Calculated properties

AlTaO$_4$ (#36) (ε_[001] = -3%, uniaxial) was studied in GGA-PBE (remark: doubtful), where its effective mass of electrons equals 2.27 m₀.
Within LAK, BaPbZr$_2$O$_6$ (#123) ((001) biaxial strain, ε = +1%) (remark: doubtful) is found to have an effective mass of electrons of 0.88 m₀.
Within r²SCAN, layered perovskite Li$_2$SrTa$_2$O$_7$ (#139) (ε_[001] = -1.5%, uniaxial) is found to have an effective mass of electrons of 0.45 m₀.
Li2BiNbO6 (R-3) was studied in LDA (VWN), where its effective mass of electrons equals 0.77 m₀.
Within RPBE, SnHfSi$_2$O$_8$ (#47) is found to have an effective mass of electrons of 0.28 m₀.
beta-Si3N4 (P63/m) (-2.25% biaxial strain in the (10-10) plane) was studied in WC, where its effective mass of electrons equals 0.66 m₀. In experiments on Si3N4 (amorphous), the electron mass is 0.5 m_e (film, approximate value).
vacancy-ordered double perovskite Cs$_2$TeCl$_6$ (ε$_{biax}$ = +2% in the (001) plane, all other strains zero) was studied in DFT-LDA, where its effective mass of electrons equals 0.67 m₀.
Within optB86b-vdW, Mg5Sn2O7 (C2/m) is found to have an effective mass of electrons of 0.40 m₀.
Al$_5$P$_3$As$_2$ (#119) was studied in DFT-LDA (remark: doubtful), where its effective mass of electrons equals 0.35 m₀.
Within r2SCAN+D3(BJ), ZrTiS$_3$Se (#156) (remark: doubtful: the gap is so narrow that the bands may be inverted) is found to have an effective mass of electrons of 0.69 m₀.
Hf$_2$GeSiO$_8$ (#82) (ε_[100] = -3%, uniaxial) was studied in GGA-PBEsol (remark: doubtful: the k-points may have missed a band edge, or a crossing of bands), where its effective mass of electrons equals 1.14 m₀.
Within GGA-PBEsol, MgZnSi$_2$N$_4$ (#7) (ε_[010] = -1.2%, uniaxial) is found to have an effective mass of electrons of 0.34 m₀.
YInN2 (R-3m) was studied in GGA-PBEsol, where its effective mass of electrons equals 0.18 m₀.
Within SCAN, Y$_2$InVO$_7$ (#8) (remark: doubtful) is found to have an effective mass of electrons of 4.91 m₀.
Within GGA-PBEsol, Y$_2$ReO$_5$ (#85) is found to have an effective mass of electrons of 0.87 m₀.
ZrTiN$_2$O (#9) ((001) biaxial strain, ε = -2%) was studied in GGA-PBE, where its effective mass of electrons equals 1.16 m₀.
Within GGA-PBE, Sc$_4$AlN$_5$ (#12) ((010) biaxial strain, ε = +3%) (remark: doubtful: the gap is so narrow that the bands may be inverted) is found to have an effective mass of electrons of 0.28 m₀.
Within GGA-PBEsol, In$_2$Ga$_2$AlP$_5$ (#8) (remark: doubtful) is found to have an effective mass of electrons of 0.11 m₀.
Mo$_4$S$_7$Se (#156) was studied in GFN1-xTB (tight binding) (remark: doubtful: it relaxed to a cell whose proportions differ from the given one's by over 8%), where its effective mass of electrons equals 0.81 m₀.
Within PBE+SOC, KBiTi2O6 (Fm-3m) (at 6 GPa) (remark: doubtful) is found to have an effective mass of electrons of 0.33 m₀.
Within rev-vdW-DF2, PbZnS$_2$ (#187) (remark: doubtful) is found to have an effective mass of electrons of 0.22 m₀.
zinc blende AlP (#216) (+1.5% shear, axes [110] and [001]) was studied in PW91 (remark: doubtful), where its effective mass of electrons equals 0.33 m₀.
Within GGA-PBE, TlPbI3 (Pm-3m) (at 4 GPa) is found to have an effective mass of electrons of 0.11 m₀.
Zr$_3$TiO$_8$ (#121) (ε$_{biax}$ = +1.5% in the (001) plane, all other strains zero) was studied in GGA-PBE (remark: doubtful), where its effective mass of electrons equals 2.60 m₀.
Within GFN1-xTB (tight binding), ZrS$_2$ (#14) ((001) biaxial strain, ε = +1.2%) (remark: doubtful) is found to have an effective mass of electrons of 2.93 m₀.
beta-NaS ((11-20) biaxial strain, ε = +3%) was studied in PBE+D3, where its effective mass of electrons equals 0.44 m₀.
Within GGA-PBE, natrite (Na$_2$CO$_3$) (ε$_{biax}$ = +3% in the (010) plane, all other strains zero) is found to have an effective mass of electrons of 0.61 m₀.
ScGaBN3 (P-3m1) was studied in LAK, where its effective mass of electrons equals 0.93 m₀.
Within GGA-PBEsol, InGe2NbO6 (P4/mmm) is found to have an effective mass of electrons of 0.26 m₀.
BiScAlN$_3$ (#156) was studied in r²SCAN (remark: doubtful: the gap is so narrow that the bands may be inverted), where its effective mass of electrons equals 1.52 m₀.
Within r²SCAN, LaZnPO (P4/nmm) (+1% biaxial strain in the (100) plane) is found to have an effective mass of electrons of 0.26 m₀.
Within GGA-PBE, LaBiSc2O6 (P-3m1) is found to have an effective mass of electrons of 0.53 m₀.